r2SCAN+U gives Ca₂CuO₁₄Os₄Y in C2, #5 a crystallographic density Dx of 7.74 g/cm3 and a decomposition energy (negative if stable) of 7 meV per atom. DFT (r2SCAN) gives PON in I212121 a crystallographic density Dx of 2.71 g/cm3, a decomposition energy (negative if stable) of -56 meV per atom and a cohesive energy Ec of 4.96 eV/atom. r2SCAN+rVV10 predicts that GaCrMoTe4 in P3m1 has a crystallographic density Dx of 6.62 g/cm3, a decomposition energy (negative if stable) of 73 meV per atom, a cohesive energy Ec of 3.57 eV/atom and a N(EF) of 0.26 per eV per atom. r2SCAN+U+rVV10 gives Cl₂₄Mo₅Ni₃ in P3̄1m, #162 a crystallographic density Dx of 3.20 g/cm3 and a decomposition energy (negative if stable) of 53 meV per atom. DFT (r2SCAN) predicts that H₂Mo₄N in Pbam, #55 has a crystallographic density Dx of 9.31 g/cm3, a decomposition energy (negative if stable) of 47 meV per atom, a cohesive energy Ec of 4.72 eV/atom and a N(EF) of 0.39 per eV per atom. DFT (r2SCAN) predicts that Cr3GaC in Cmcm has a crystallographic density Dx of 6.66 g/cm3, a decomposition energy (negative if stable) of 50 meV per atom, a cohesive energy Ec of 4.22 eV/atom and a N(EF) of 0.57 per eV per atom. r2SCAN+rVV10 gives CdSb₂ in Pna2₁, #33 (spin-restricted) a crystallographic density Dx of 5.58 g/cm3 and a cohesive energy Ec of 2.32 eV/atom. r2SCAN+U+rVV10 predicts that Mo₂NiO₇ in C2/c, #15 has a crystallographic density Dx of 5.38 g/cm3 and a decomposition energy (negative if stable) of 11 meV per atom.